DFT results

gaseous CH3NHC(CH2)CHC(O)CH3 by ωB97M-V//ωB97X-D3(BJ) (remark: not checked against measurements) → adiabatic electron affinity 1.82 eV
gaseous C4F10, name: decafluorobutane by r2SCAN-D4//ωB97X-D3(BJ) (remark: not checked against measurements) → adiabatic EA (large bond elongation in the anion) 0.27 eV, E(neutral) − E(anion) at the optimised anion geometry (strongly stretched) 3.02 eV
gaseous Ti(NCO)(OMe)2, name: (isocyanato)dimethoxotitanium by ωB97M-V//ωB97X-D3(BJ) (remark: not checked against measurements; a ground state's spin is unsure) → adiabatic electron affinity 0.73 eV
gaseous Zr(NMe2)(OH)2, name: (dimethylamido)dihydroxozirconium by B2GP-PLYP-D3(BJ)//ωB97X-D3(BJ) (remark: not checked against measurements; more diffuse functions might bind the anion more) → adiabatic electron affinity 0.27 eV, first VDE of the corresponding monoanion 0.29 eV